First-principles data

At the vdW-DF-cx level, Tl2O (P-3m1) shows a net magnetic moment μ of 0.00 μB/atom.
At the GGA-PBE level, Sr3UO6 (P2_1/c) shows a net magnetic moment μ of 0.00 μB/atom.
At the HSE06 hybrid DFT level, ilmenite-type MgMnO3 shows a net magnetic moment μ of 0.00 μB/atom.
According to GGA-PBE, CeMnO3 (Pnma) has a net magnetic moment μ of 0.67 μB/atom.
According to r2SCAN meta-GGA, Ta2CrOs (Fm-3m) has a net magnetic moment μ of 0.00 μB/atom.
According to r2SCAN meta-GGA, Sr2NiTeO6 (P-1) has a net magnetic moment μ of 0.00 μB/atom.
According to r2SCAN+U, tetragonal LiMn2O4 has a net magnetic moment μ of 0.00 μB/atom.
At the r2SCAN meta-GGA level, Na5FeS4 (P2_1/m) shows a net magnetic moment μ of 0.00 μB/atom.
According to r2SCAN meta-GGA, SmMg3Rh4 (P4/mmm) (remark: 4f moments left out) has a net magnetic moment μ of 0.00 μB/atom.
According to GGA-PBE, LaIr3Si2 (P6/mmm) has a net magnetic moment μ of 0.00 μB/atom.
According to r2SCAN+rVV10, KNi2P2 (P4/mmm) has a net magnetic moment μ of 0.23 μB/atom.
At the r2SCAN+rVV10 level, KMnO4 (I4_1/a) shows a net magnetic moment μ of 0.00 μB/atom.